Computed values

At the PBEsol+DMFT at 600 K with a fixed double counting, paramagnetic level, orthorhombic Y4FeGe8 (Pmm2) shows an energy gap from paramagnetic DMFT of 0.0 eV, a correlation-induced mass enhancement calculated with DMFT of 1.45, a Sommerfeld coefficient γ per formula unit from DMFT of 29.0 mJ/(mol K²), an instantaneous local moment (DFT+DMFT) of 1.887 μ_B and a long-time μ_loc (DMFT) of 0.90 μ_B.
According to DFT-r2SCAN, trigonal Ca2YSe3 (P-3m1) has a cell volume per atom of 25.1 Å3/atom.
According to DFT-r2SCAN, CdSiP2 (I-42d) has a net magnetization of 0.00 Bohr magnetons per atom.
According to r2SCAN+U, monoclinic Cu2CoSiO5 (C2/m) has a bulk modulus B of 127 GPa.
According to r2SCAN+rVV10, tetragonal Ag2MgSnSe4 (I-42m) has a computed smallest valence-to-conduction band separation at the same k-point of 0.44 eV.
At the DFT-r2SCAN level, orthorhombic LiHf2H6 (Immm) shows a bulk modulus B of 99 GPa.
At the DFT-r2SCAN level, a (10-1)-oriented surface of monoclinic sodium cuprate(III) (C2/m) shows an ionization potential of 5.58 eV.
At the DFT-r2SCAN level, CaSc4O6 (C2/m) shows a bulk modulus B of 149 GPa.
At the the RPA on the volume (on r2SCAN's orbitals) level, orthorhombic Sc5SbS4 (Immm) shows a volume in the random-phase approximation of 19.08 Å3/atom.
According to DFT-HSE06, KLaO2 (R-3m) has a computed energy gap of 5.24 eV.
At the DFT-r2SCAN level, NaC6H3O4N2·2H2O (P-1) shows a formation energy per atom of -0.72 eV atom⁻¹.
According to PBEsol+DMFT at 600 K with a fixed double counting, paramagnetic, NiPt8 (I4/mmm) has an energy gap from paramagnetic DMFT of 0.0 eV, a correlation-induced mass enhancement calculated with DMFT of 1.28, a Sommerfeld coefficient γ per formula unit from DMFT of 52.5 mJ/(mol K²), a highest DMFT-calculated instantaneous local moment along the quantization axis of 1.07 μ_B and a largest long-time local moment (z component, paramagnetic DMFT) of 0.53 μ_B.
At the r2SCAN+rVV10, Reuss's bound at 300 K level, tetragonal AgCuZnGeTe4 (I-4) shows a r2SCAN-calculated K_Reuss at 300 K of 51.1 GPa.
At the DFT-HSE06 level, AgPS3 (C2/m) shows a computed smallest valence-to-conduction band separation at the same k-point of 2.63 eV and a computed band gap with SOC of 2.34 eV.
According to DFT-r2SCAN, tetragonal FeRh4Ga5 (P4/mmm) has a bulk modulus B of 181 GPa.
At the r2SCAN+rVV10 level, rhombohedral NaSrBr3 (R-3) shows a formation energy per atom of -2.13 eV atom⁻¹.